DFT results

* Li2ZnAl [Fm-3m]: DFT (PBE) polycrystalline Poisson's ratio ν (Hill average) 0.268
* InNi2Sb [P-6m2]: SevenNet-0 (machine-learned potential) modulus of rigidity (Hill average) 27.50 GPa, VRH-averaged elastic modulus E 76.22 GPa, C11 138.4 GPa, C12 102.8 GPa, C13 87.95 GPa, C33 167.5 GPa